Computed values

Compound & Symmetry & Case & Method & Theoretical minimum direct energy gap [eV] \\
\hline
ZrRuFeSn & F$\bar{4}$3m & +1.6% [110] uniaxial strain & HSE06 & 1.183 \\